DFT results

Calculations on Ta2NbCo6Cu3 (Immm) with PBEsol yield an aggregate compressional wave velocity V_P of 5.291 km/s, a transverse acoustic velocity v_T in polycrystalline form of 2.315 km/s and a Debye temperature derived from elastic moduli of 339.7 K. Calculations on Mg2Hg5Se2Te5 (R3m) with SevenNet-0 (machine-learned potential) yield a frequency of the lowest Γ-point optical mode (negative values denote imaginary frequencies) of 13.12 cm^-1. With HSE06, we obtain for Ru2RhNiAl4 (Pmm2) (uniaxial strain ε = -2% along [100]) a DOS within ~0.2 eV of E_F of 0.153 states/eV per atom, an E_strain of 5.249 meV per atom and a σ (uniaxial, tension positive) of -6.609 GPa. With PBEsol, we obtain for Cs2AuI (P4/mmm) (remark: doubtful) an electron effective mass of 0.41 m_0. Calculations on AsSeBr (P6_3mc) with DD-PBE0 yield a computed minimum direct band gap of 1.503 eV. Calculations on ScIn2Al (P4/mmm) (constrained to the YIn2Al lattice) with PBEsol yield a frequency of the lowest Γ-point optical mode (negative values denote imaginary frequencies) of 76.35 cm^-1, a ρ_ph(300 K) in the ab plane of 16.70 μΩ-cm, a phonon-limited resistivity along the c axis at 300 K of 19.52 μΩ-cm, an electron-phonon coupling constant λ of 0.544 and an electronic MFP λ_e (T = 300 K) of 7.298 nm. Calculations on ordered YTa0.5Nb0.5Se4 (C2) with HSE06 yield a computed E_g of 0.42 eV. Calculations on Cs2KOI (P4/mmm) with TM yield an electron effective mass of 0.35 m_0. Calculations on Mg2HfPt3 (P4/mmm) with MACE-MPA-0 (machine-learned potential) yield a volume per atom of 17.0 Å³/atom. With HSE06, we obtain for SrSF6 (C2/m) an electron effective mass of 1.23 m_0. Calculations on K2PbSe2O8 (R-3m) with DD-RSH-CAM yield a computed minimum direct band gap of 7.575 eV. With PBEsol, we obtain for ordered Ga0.625Al0.375Sb0.5As0.5 (Amm2) (uniaxial strain ε = -1.5% along [100]) a frequency of the lowest Γ-point optical mode (negative values denote imaginary frequencies) of 46.15 cm^-1. With PBEsol, we obtain for Ba2ZnO2Br2 (C2/m) a bulk elastic modulus of 38 GPa. With r²SCAN+rVV10, we obtain for NaMoAl2F6 (Fm-3m) a volume per atom of 15.2 Å³/atom. Calculations on RhPt (P4/nmm) with PBEsol yield a frequency of the lowest Γ-point optical mode (negative values denote imaginary frequencies) of 88.98 cm^-1, a ρ_ph(300 K) in the ab plane of 6.977 μΩ-cm, a phonon-limited resistivity along the c axis at 300 K of 8.891 μΩ-cm, an electron-phonon coupling constant λ of 0.381 and an electronic MFP λ_e (T = 300 K) of 6.564 nm. With HISS+SOC, we obtain for Cu2Te2S (C2/m) (constrained to the Ag2Te2S lattice) a computed E_g of 0.00 eV.